First-principles data

| compound | space group | case | method | remark | a [Å] | relative variation of the volume per atom [%] |
|---|---|---|---|---|---|---|
| fcc Fe | Fm-3m | Co substituting for Fe, 3.7% Co | r2SCAN | doubtful: differences from other cells or methods may come from unequal k-meshes, smearings or other settings | 3.647 | -0.072 |